Simulation summary

We ran RPA@PBEsol//r²SCAN+rVV10 on the reaction H2S(g) → S(surface) + H2(g) on initially bare 4H-SiC(11-20), after adsorbing 0.9 S per nm² (1.07 nm² cell) (remark: r2SCAN+rVV10 missed its lab check on metals) and found that its mean reaction energy between zero coverage and this coverage is -1.23 eV.